Computed values

DD-r²SCAN predicts that a C self-interstitial in cubic diamond (C) (net magnetization 1 μB (q = -1), 0 μB (q = -2), metastable geometry for q = -2) (remark: one charge would lose its carrier to a band) has a configuration coordinate displacement ΔQ for the -1/-2 transition of 0.22 amu^½ Å and a largest atom displacement on changing charge state, -1/-2 of 0.02 Å.
HSE06 gives an O vacancy near the interface of HfO2/SiO2 on Si(001) (model 2) (located 0.3 Å into the amorphous HfO2 film from interface 3, the second SiO2/HfO2 interface, bonded to 3 Hf atoms) (remark: one site in one model; one charge is only metastable; the defect moves or rebonds away from this site; not converged with the cell's size; a lower structure may be missing; this method missed its lab check; includes rebonding) a configuration coordinate displacement ΔQ for the +2/+1 transition of 24.6 amu^½ Å.
HISS predicts that N at a substitutional site adjacent to O at an interstitial site in diamond cubic Si in Fd-3m, no. 227 (μ_tot(q = 0) = 1 μB, μ_tot(q = -1) = 0 μB) has a configuration coordinate displacement ΔQ for the 0/-1 transition of 2.04 amu^½ Å and a largest atom displacement on changing charge state, 0/-1 of 0.28 Å.
HSE06 predicts that N on O's site near the interface of amorphous Al2O3 on amorphous InGaZn4O7 (1.0 Å into the amorphous InGaZn4O7 from interface 1, at a site bonded to 1 Al + 2 Ga + 1 Zn) (remark: one site in one model; a metastable level; the glass itself may hold the carrier; includes a wider rearrangement of the stack; not converged with the cell's size; this method missed its lab check; includes rebonding) has a configuration coordinate displacement ΔQ for the +4/+3 transition of 11.9 amu^½ Å.